Simulation summary

Compound; System; Theory; Remark; Result
(OH + H)/Si(100)-(2×1) (one pair per dimer, all OH on one side of the row); "surface Si atom (bonded to O and 3 Si; 1.5 Å below the surface's top heavy atom; one of 4 alike)"; HSE06 ΔSCF on r²SCAN+rVV10 geometries; -; "Si 2p3/2 binding energy (referenced to the vacuum level, calibrated to one measured line) 104.65 eV; Si 2p3/2 CLS relative to the substrate component 0.97 eV"
pristine NiSi(010) in the Pnma setting with b as the smallest lattice parameter; "surface Si atom (bonded to H, 4 Ni and Si; 0.1 Å above the adsorbate-free surface's top heavy atom) beside reacted B2H6 (split into B2H5 (on Ni and Si) and H (on Si)), adsorbed at an areal density of 0.89/nm²"; r²SCAN ΔSCF on r²SCAN+rVV10 geometries; "its lab check passed, but had no case like this; the thin slab distorts; the surface is metastable, as it has a lower form; other products may be lower"; "Si 2p3/2 BE (vs. E_F, one-point calibration to experiment) 99.17 eV; Si 2p3/2 CLS relative to the substrate component -0.40 eV; Si 2p3/2 CLS in the initial-state approximation, relative to the substrate peak -0.51 eV; final-state relaxation term in BE(Si 2p3/2) − BE(substrate Si 2p3/2) 0.11 eV"
(111)-oriented CoSi2 with a bare surface ending in the atomic planes Si, Co, Si; "Si atom (in Cl2Si; bonded to 2 Cl, and to Co of the surface) of reacted SiCl4 (split into Cl2Si (on Co) and 2 × Cl (on Co and Si)), adsorbed at an areal density of 0.91/nm²"; PBEsol ΔSCF on r²SCAN+rVV10 geometries; "its lab check passed, but had no case like this; other products may be lower"; "Si 2p3/2 BE (vs. E_F, one-point calibration to experiment) 101.16 eV; Si 2p3/2 CLS relative to the substrate component 1.59 eV"
amorphous SiO2 with 4.1 Si-CH3 groups/nm²; "surface Si atom (bonded to 2 O and C, and to I of the adsorbate; 1.8 Å below the adsorbate-free surface's top heavy atom) beside reacted HfI4 (split into HfI3 (on O) and I (on Si)), adsorbed at an areal density of 0.69/nm²"; PBEsol ΔSCF on r²SCAN+rVV10 geometries; "its lab check passed, but had no case like this; one small patch, and a learned potential made the glass; other products may be lower"; "Si 2p3/2 BE (vs. E_vac of the adsorbate-free surface, one-point calibration to experiment) 107.00 eV; Si 2p3/2 CLS relative to the substrate component -0.83 eV"
amorphous Si3N4 (NH2: 4.3 nm⁻², NH: 4.3 nm⁻²); "surface Si atom (bonded to 3 N, and to F of the adsorbate; 2.3 Å below the adsorbate-free surface's top heavy atom) beside reacted SiF4 (split into F3Si (on N) and F (on Si)), adsorbed at an areal density of 0.86/nm²"; PBEsol ΔSCF on r²SCAN+rVV10 geometries; "its lab check passed, but had no case like this; one small patch, and a learned potential made the glass; the surface is metastable, as it has a lower form; other products may be lower"; "Si 2p3/2 BE (vs. E_vac of the adsorbate-free surface, one-point calibration to experiment) 105.47 eV; Si 2p3/2 CLS relative to the substrate component 0.36 eV"